Simulation summary

trigonal ordered MoSe1.5Te0.5 in P3m1, No. 156, Zr replacing Mo (next to 3 Se and 3 Te), 1 in 8 by LDA (remark: doubtful: it includes the strain energy of another functional's geometry) -> substitutional energy -0.8 eV
two-layer pseudowollastonite (CaSiO3) in C2/c, No. 15, vanadium replacing Si (site 1 of 2), 1 in 6 by r²SCAN -> substitutional energy 1.8 eV
In6P2AsSb3 in Pmm2, Pb substituting for In (site 6 of 6), 1 in 12 by r²SCAN -> substitutional energy 1.2 eV
monoclinic Ag2SiTe3 in Cm, No. 8, Pb replacing Ag, 1 in 12 by PET-OMAD-S (machine-learned potential) -> substitutional energy 0.2 eV
La5CSe4 in I4, S substituting for Se, 1 in 12 by PET-MAD-S 1.6 (machine-learned potential) -> substitutional energy -0.3 eV
Sn2GeSi3N8 in R3m, Ce substituting for Sn (4-fold site), 1 in 4 by r²SCAN -> substitutional energy -1.8 eV
orthorhombic Ca2Cu4AlGe3 in C222, No. 21, Mn replacing Cu (site 3 of 3), 1 in 12 by PBEsol -> substitutional energy 1.0 eV
tetragonal PtNi3CuAl3 in P4mm, No. 99, Fe replacing Pt, 1 in 4 by r²SCAN+rVV10 -> substitutional energy 1.5 eV
monoclinic TaSi2C3 in Cm, No. 8, W replacing Ta (site 2 of 2), 1 in 6 by LDA (remark: doubtful: it includes the strain energy of another functional's geometry) -> substitutional energy 1.0 eV
antiperovskite Sc3InN in Pm-3m, No. 221, Zn replacing In, 1 in 7 by PET-OMat-S (machine-learned potential) -> substitutional energy 0.6 eV
Sc3Ni7P4 in C2/m, Cu substituting for Ni (site 2 of 4), 1 in 14 by HSE06 -> substitutional energy 0.5 eV
trigonal ScPtGa in P31m, No. 157, Hg replacing Ga, 1 in 9 by r²SCAN -> substitutional energy 1.0 eV
CaCu2As2 in Cmme, Zn substituting for Cu (5-fold site), 1 in 12 by LDA (remark: doubtful: it includes the strain energy of another functional's geometry) -> substitutional energy 0.2 eV
monoclinic ordered Sn0.125Ge0.25Si0.625 in Pm, No. 6, Ga replacing Ge (next to 3 Si and 1 Sn), 1 in 8 by GAM (remark: doubtful: it includes the strain energy of another functional's geometry) -> substitutional energy 0.6 eV
L12 TaCo3 in Pm-3m, Cu substituting for Ta, 1 in 8 by MACE-MPA-0 (machine-learned potential) -> substitutional energy 2.4 eV
monoclinic FeCo2AlC in P2/m, No. 10, Mo replacing Fe, 1 in 6 by r²SCAN -> substitutional energy 0.3 eV
pyrite-type GeN2 in Pa-3, Bi substituting for Ge, 1 in 8 by r²SCAN -> substitutional energy 5.1 eV
Pd3In in Pm-3m, Au substituting for In, 1 in 8 by LDA (remark: doubtful: it includes the strain energy of another functional's geometry) -> substitutional energy 1.7 eV
orthorhombic ordered Sn0.25Si0.25Ge0.5 in Pmc21, No. 26, Pb replacing Sn (site 1 of 2), 1 in 8 by PET-OMAD-S (machine-learned potential) -> substitutional energy 0.6 eV
triclinic Rb4In2S5 in P-1, No. 2, Zn replacing In (site 2 of 2), 1 in 8 by MACE-MPA-0+D3(BJ) (machine-learned potential) -> substitutional energy 0.3 eV
LiNbO3-type ZnTiO3, In replacing Zn, 1 in 8 by r²SCAN+rVV10 -> substitutional energy 1.2 eV
cubic Mg3N2 in Ia-3, No. 206, Sn replacing Mg, 1 in 24 by HSE06 -> substitutional energy 3.7 eV
L12 Pt3Ag, Si replacing Ag, 1 in 8 by OFR2 -> substitutional energy -1.0 eV
monoclinic ordered Mg0.2Zn0.8 in C2/m, No. 12, Ga replacing Zn (site 1 of 2), 1 in 24 by PBEsol -> substitutional energy -0.1 eV
monoclinic Sc2TiZnN in P2/m, No. 10, Al replacing Zn, 1 in 6 by r²SCAN -> substitutional energy -0.5 eV
zero-dimensional perovskite Cs4PbBr6 in R-3c, No. 167, Au replacing Pb, 1 in 4 by r²SCAN -> substitutional energy 3.1 eV
orthorhombic Sr3Sn2O7 in Cmcm, No. 63, Rb replacing Sr (5-fold site), 1 in 6 by HSE06 (remark: doubtful: it includes the strain energy of another functional's geometry) -> substitutional energy 5.9 eV
wurtzite-stannite Cu2HgSiS4, Se replacing Hg, 1 in 4 by HSE06 -> substitutional energy 2.9 eV
triclinic Cd3Zn4Te7 in P1, No. 1, As replacing Te (site 3 of 7), 1 in 14 by HSE06 -> substitutional energy 1.7 eV
Ca2Rh3P in R-3m, Ni substituting for Rh, 1 in 12 by SCAN+rVV10 (remark: doubtful: it includes the strain energy of another functional's geometry) -> substitutional energy 0.6 eV
rhombohedral perovskite BiAlO3, P replacing Al, 1 in 8 by PBEsol -> substitutional energy 5.9 eV
gittinsite (CaZrSi2O7), Bi replacing Si, 1 in 6 by r²SCAN -> substitutional energy 7.9 eV